Simulation summary

Calculations on LiTlAg2Br6 in No. 146 with r2SCAN+rVV10 yield a ΔE_hull of 24 meV atom⁻¹, a cohesive energy (E_coh) of 2.65 eV/atom, a density of 5.62 g/cm³ and a ΔEf with SOC of -0.721 eV/atom.

With r²SCAN, we obtain for K3MoN3 in No. 63 a minimum Mo–N interatomic distance of 1.81 Å and a minimum K–N interatomic distance of 2.76 Å.

Calculations on LaRhCuGa2 in No. 129 with r²SCAN yield an unscreened plasma energy of the conduction electrons of 4.26 eV, a minimum unscreened plasma energy over polarizations of 3.83 eV, a lowest plasmon energy ħω_pl of 13.20 eV, a −ε1/ε2 at 633 nm of 0.39, an opaque-surface solar absorptance α_sol of 37 % and a T_lum (film thickness 10 nm) of 27 %.

Calculations on Cs2LiFeH6 in No. 164 with r²SCAN yield a cesium electric field gradient (Vzz) of 7.67 ×10²¹ V/m², a ηQ(Cs) of 0.13, a magnitude of CQ(Cs) of 0.636 MHz, a highest Cs NQR frequency of 0.136 MHz, a lithium electric field gradient (Vzz) of -0.32 ×10²¹ V/m² and a ηQ(Li) of 0.04.